Calculated properties

crystal  symmetry  system  functional  remark  result
CuCoIrTi  Pmmm  -  DFT-PBEsol  -  orbital part of the moment on the most strongly magnetic element 0.077 μB
MnTiSb2  P-3m1  spins parallel  DFT-PBEsol  -  total magnetic moment per atom 0.81 μ_B/atom
zinc metatitanate  R-3  -  rigid-ion Morse (force field)  -  cell volume per atom 10.5 Å³/atom
Tl2MnSnTe4  I-42m  -  GAM  -  total magnetic moment per atom 0.00 μ_B/atom
HgPtF6  R-3  -  PBE0  -  calculated lowest direct bandgap 4.523 eV
AlV3Mn2S8  R-3m  with the lattice vectors of Mn2Cr3AlS8  DFT (LDA)  -  DOS near EF (about ±0.4 eV) 0.617 states/eV per atom; spin polarization P close to the Fermi level -86.19 %; largest single-site spin moment (m_max) 4.399 μB
strontium scandate  C2/m  -  r²SCAN+D3(BJ)  doubtful  hole effective mass (harmonic mean over directions) 3.094 m_e
Sr2CaSe3  Cmcm  +2.25% shear strain between [001] and [010]  DFT-r2SCAN  doubtful  electron band mass 0.55 m_e